Calculated properties

[HSE06] Ag2CuAl(110) in P4mm, no. 99, 4.3 Å film: work function = 4.40 eV
[LDA] HfZr3Au2 in P4mm, (110) surface, 9.2 Å film: work function = 3.55 eV
[MACE-MPA-0 (machine-learned potential)] NaAsS2(001) in C2/c, no. 15, 13.7 Å film: surface energy = 0.13 J/m²
[HSE06] ordered AlP0.5Sb0.5(11-20) in R3m, no. 160, 6.2 Å film: electron affinity = 4.85 eV
[optB88-vdW] RbCdCO3F in P-6c2, no. 188, Na atom occupying a Rb lattice site, 1 in 6 (remark: doubtful: it includes the strain energy of another functional's geometry): substitution energy = 0.82 eV
[r2SCAN+SOC] TiPtPd2 in P4/mmm, no. 123 (remark: doubtful: the average over energy may be far from the value at the Fermi level itself, and can even change the other way): density of states within about 0.4 eV of the Fermi level = 0.618 states/eV per atom
[HSE06] TlTaF6 in R-3m, (11-20) surface, 3.9 Å film: electron affinity = 2.91 eV
[HSE06] Zr2N2Te(11-20) in P6_3/mmc, no. 194, 3.7 Å film: electron affinity = 4.35 eV
[r2SCAN+D3(BJ)] fergusonite yttrium orthoniobate, Pd atom occupying a Nb lattice site, 1 in 8: net spin moment of the cell = 1 μB, largest spin moment on one atom = 0.313 μB
[r²SCAN] Ca2Ir3Si in R-3m, no. 166, As atom occupying a Si lattice site, 1 in 4: lattice constant a = 5.492 Å, lattice constant c = 11.94 Å, mean distance from the doped site to its 6 nearest neighbours = 2.617 Å, change in volume per atom = 0.797 %
[HISS] alpha-niobium hemicarbide in Pnma, no. 62, Cr atom occupying a Nb lattice site (site 2 of 2), 1 in 16: density of states within about 0.4 eV of the Fermi level = 0.221 states/eV per atom
[HSE06] ZrTa2AlC2 in P63/mmc: density of states within about 0.4 eV of the Fermi level = 0.235 states/eV per atom
[GGA-PBEsol] Al2BP3(100) in Imm2, no. 44, 3.6 Å film: surface energy = 0.79 J/m²
[PET-OMat-S (machine-learned potential)] lithium zinc orthogermanate (Li2ZnGeO4) in Pmn2_1, no. 31, neutral antisite Ge on the Zn sublattice, 32-atom cell, from the pure elements: defect formation energy = 1.86 eV
[r²SCAN] diiron trioxide (Fe2O3) in R-3c, no. 167, Ni atom occupying a Fe lattice site, 1 in 16: lattice constant a = 4.994 Å, lattice constant c = 13.65 Å, mean distance from the doped site to its 6 nearest neighbours = 2.063 Å, change in volume per atom = 13.72 %
[HSE06] Ba3Sr2Ca in Cmmm, neutral O interstitial, 24-atom cell: density of states within about 0.4 eV of the Fermi level = 1.184 states/eV per atom
[B1WC] zinc-blende ZnS in F-43m, Se substituting for Zn, 1 in 27: calculated widest gap near the Fermi level = 2.299 eV, calculated gap between filled and empty levels = 2.299 eV [experimental value: undoped ZnS (zinc-blende, F-43m): band gap 3.67 eV (298 K, direct, optical absorption)]
[HSE06] CaMg2PBi in P3m1: calculated widest gap near the Fermi level = 1.206 eV, calculated gap between filled and empty levels = 1.206 eV
[GGA-PBEsol] LaIn2BiSe4 in P2/m, no. 10, neutral vacancy on the In sublattice (site 2 of 2), 32-atom cell, from the pure elements: defect formation energy = 0.42 eV
[GGA-PBEsol] chalcopyrite ZnSnP2 in I-42d, Y substituting for Sn, 1 in 8: lattice constant a = 5.614 Å, lattice constant c = 11.44 Å, mean distance from the doped site to its 4 nearest neighbours = 2.662 Å, change in volume per atom = 1.084 %
[BEEF-vdW] Ca3PdAg2 in P4/mmm, no. 123: density of states within about 0.4 eV of the Fermi level = 0.571 states/eV per atom
[PBEsol+D3(BJ)] RbNaHgF6(11-20) in P312, no. 149, 8.8 Å film (remark: doubtful: it includes the strain energy of another functional's geometry): surface energy = 0.55 J/m²
[r2SCAN+D3(BJ)] Re2SSeTe2 in P-1, no. 2, sheet, 2 layers: calculated smallest direct gap = 1.160 eV
[r2SCAN+rVV10] PbSnSSe(11-20) in R3m, no. 160, 8.4 Å film (remark: doubtful: the cells may differ in a second way, such as a distortion that only some of them made, so their differences needn't come from the stated change): electron affinity = 3.42 eV